DFT results

* SrClBr (R-3m): HSE06 hybrid DFT (remark: without LO-TO splitting) ω_max(Γ) 170 cm-1